{"compound": "Hf2AlN3", "space_group": "Immm", "method": "LDA", "remark": "doubtful: it includes the strain energy of another functional's geometry", "formation energy per atom [eV atom⁻¹]": -1.84}